Crystal  Space group  Method  Remark  Alloy formation energy referenced to the P63/mmc phases of zinc and magnesium [meV per atom]
Mg7Zn  P-6m2, no. 187  MACE-MPA-0 (machine-learned potential)  -  -4.084
MgZn3  P63/mmc, no. 194  MACE-MPA-0 (machine-learned potential)  doubtful: the cell and its end members may not have kept one structure  -66.49